Computed values

In2Al2AsBi3 in P-4m2, tetragonal by DFT (LDA) → lowest Γ-point phonon frequency excluding acoustic modes (imaginary reported as negative) 20.64 1/cm
Zr2GeC in R-3m, rhombohedral by DFT-PBEsol → lowest Γ-point phonon frequency excluding acoustic modes (imaginary reported as negative) 124.8 1/cm
dhcp palladium by DFT-PBEsol → lowest Γ-point phonon frequency excluding acoustic modes (imaginary reported as negative) 57.10 1/cm
HfZrAg2 in P4mm by DFT-r2SCAN → lowest Γ-point phonon frequency excluding acoustic modes (imaginary reported as negative) 115.9 1/cm
BaTa2F6 in P-31m by SevenNet-l3i5 (machine-learned potential) → lowest Γ-point phonon frequency excluding acoustic modes (imaginary reported as negative) 72.72 1/cm
In2AsN in P4/mmm, tetragonal, at 6 GPa by PET-OMat-S (machine-learned potential) → lowest Γ-point phonon frequency excluding acoustic modes (imaginary reported as negative) -167.1 1/cm
Au2SiSe3 in Imm2, orthorhombic by DFT-PBEsol → lowest Γ-point phonon frequency excluding acoustic modes (imaginary reported as negative) -25.24 1/cm
Ag2MgBaSi in I-4m2, tetragonal by HISS → lowest Γ-point phonon frequency excluding acoustic modes (imaginary reported as negative) 54.83 1/cm
Rb2SBr4I2 in C2/m, monoclinic by DFT-PBEsol → lowest Γ-point phonon frequency excluding acoustic modes (imaginary reported as negative) 17.32 1/cm
Ni5Pb in Cmmm by DFT-r2SCAN (remark: doubtful: the result may have an error that comes from the set-up or the analysis) → lowest Γ-point phonon frequency excluding acoustic modes (imaginary reported as negative) -386.4 1/cm
GeS2 in I-42d by DFT-PBEsol → lowest Γ-point phonon frequency excluding acoustic modes (imaginary reported as negative) 89.26 1/cm
Al4GaN2P3 in I-4m2, tetragonal, +1.6% biaxial strain in the (001) plane, other dimensions held by PET-OMat-S (machine-learned potential) → lowest Γ-point phonon frequency excluding acoustic modes (imaginary reported as negative) 95.06 1/cm
SnCoCl5F in P1, triclinic, at 1 GPa by PET-OMat-S (machine-learned potential) → lowest Γ-point phonon frequency excluding acoustic modes (imaginary reported as negative) 80.66 1/cm
MnRh4 in I4/m by DFT-r2SCAN (remark: not the ground state) → lowest Γ-point phonon frequency excluding acoustic modes (imaginary reported as negative) 160.9 1/cm
Sr3OSe2 in P-3m1, trigonal by DFT-PBEsol → lowest Γ-point phonon frequency excluding acoustic modes (imaginary reported as negative) 72.39 1/cm
Hf2ScN in Cmmm, orthorhombic by DFT-HSE06 → lowest Γ-point phonon frequency excluding acoustic modes (imaginary reported as negative) 116.2 1/cm
AgScSeTe in R-3m, rhombohedral by DFT-PBEsol → lowest Γ-point phonon frequency excluding acoustic modes (imaginary reported as negative) 56.04 1/cm
KNaAg2C4N4 in P2/m, at 6 GPa by PBE0 → lowest Γ-point phonon frequency excluding acoustic modes (imaginary reported as negative) 31.33 1/cm
NbTaSi2C4 in P3m1, trigonal, -3% biaxial strain in the (10-10) plane by PET-OMat-S (machine-learned potential) → lowest Γ-point phonon frequency excluding acoustic modes (imaginary reported as negative) 47.39 1/cm
RaLi2SiS4 in I-42m, tetragonal by DFT-r2SCAN → lowest Γ-point phonon frequency excluding acoustic modes (imaginary reported as negative) 81.73 1/cm, ⟨ε∞⟩ 4.186, n_avg (long-wavelength limit, mean over directions) 2.046, extraordinary minus ordinary refractive index 0.018
manganese ditelluride in P-3m1, trigonal, on the lattice of VTe2 by r2SCAN+rVV10 → lowest Γ-point phonon frequency excluding acoustic modes (imaginary reported as negative) 87.36 1/cm
Re5V3 in P4/mmm, tetragonal by DFT-PBEsol → lowest Γ-point phonon frequency excluding acoustic modes (imaginary reported as negative) 74.36 1/cm, ab-plane electron-phonon resistivity at 300 K 17.36 μΩ-cm, phonon-induced electrical resistivity in the c direction at 300 K 26.32 μΩ-cm, total EPC strength λ 0.673, electron MFP at 300 K 4.444 nm
SnCuNiMg in F-43m, cubic by DFT-PBEsol → lowest Γ-point phonon frequency excluding acoustic modes (imaginary reported as negative) 106.6 1/cm, total EPC strength λ 0.363, electron MFP at 300 K 13.38 nm
Ni2Nb in P6/mmm, hexagonal, on the lattice of MoNi2 by DFT-r2SCAN (remark: doubtful) → lowest Γ-point phonon frequency excluding acoustic modes (imaginary reported as negative) -48.82 1/cm
HfLaC in Pmmn, orthorhombic by PET-OMat-S (machine-learned potential) → lowest Γ-point phonon frequency excluding acoustic modes (imaginary reported as negative) 82.52 1/cm
Au3Sr2Ge in R-3m, rhombohedral by DFT-r2SCAN → lowest Γ-point phonon frequency excluding acoustic modes (imaginary reported as negative) 33.76 1/cm
Ti4CN3 in I4/mmm, tetragonal by DFT-PBEsol → lowest Γ-point phonon frequency excluding acoustic modes (imaginary reported as negative) 202.2 1/cm, ab-plane electron-phonon resistivity at 300 K 12.22 μΩ-cm, phonon-induced electrical resistivity in the c direction at 300 K 27.94 μΩ-cm, total EPC strength λ 0.513, electron MFP at 300 K 6.236 nm
AuLaSrS3 in Cmcm, orthorhombic by MACE-MPA-0 (machine-learned potential) → lowest Γ-point phonon frequency excluding acoustic modes (imaginary reported as negative) 30.63 1/cm
Zn3HgSe3Te in P3m1, trigonal by DFT-r2SCAN → lowest Γ-point phonon frequency excluding acoustic modes (imaginary reported as negative) 24.99 1/cm, Tr(κL)/3 at 300 K 2.492 W/m-K, lattice thermal conductivity perpendicular to the c axis at 300 K 3.112 W/m-K, average lattice thermal conductivity of the isotopically pure crystal at 300 K 2.554 W/m-K
ordered Ba0.5Ca0.5As in P-6m2, hexagonal, -1% uniaxial strain along [1-100] by DFT-PBEsol → lowest Γ-point phonon frequency excluding acoustic modes (imaginary reported as negative) 94.83 1/cm
AlZn3Ni4 in I4/mmm, tetragonal, at 2.5 GPa by DFT-HSE06 → lowest Γ-point phonon frequency excluding acoustic modes (imaginary reported as negative) 162.3 1/cm
ordered Cd0.4Hg0.6Te in R3m, rhombohedral, -1% biaxial strain in the (0001) plane by SevenNet-l3i5 (machine-learned potential) → lowest Γ-point phonon frequency excluding acoustic modes (imaginary reported as negative) 16.70 1/cm